an AB-type thermal ALD process for Rh on Rh(211) (A = Rh(C$_{2}$H$_{4}$)$_{2}$(acac), B = O$_{2}$) (doses: 10 Pa for 2 s then 100 Pa for 10 s, with 5 s purges, acac: acetylacetonate) was studied in a mean-field microkinetic model on RPBE//rev-vdW-DF2 (worse than guessing on published processes) (remark: this model missed its lab check; every site acts as a step edge in the model; the model has no sink for the precursor's carbon, so any that stays limits growth; saturation is unsure, as dense layers rebuild the surface; no growth of Rh; that may be false, as this functional puts deposition too far uphill; not yet steady), where its net growth per cycle (GPC) of Rh at 100 °C equals 0.0068 atoms/nm².